First-principles data

Compound & Functional & Remark & Result \\
\hline
amorphous SiC0.111 (2.368 g/cc) & r²SCAN+rVV10 & a learned potential made the glass & Young's modulus 133 GPa; mean coordination 4.00; mean bond length 2.281 Å; formation energy 0.264 eV/atom; pressure -1.4 GPa \\
amorphous AsSe (atomic ratio As:Se = 7:93) & r²SCAN with HSE06's shift & a learned potential made the glass & refractive index at 1550 nm 2.621 \\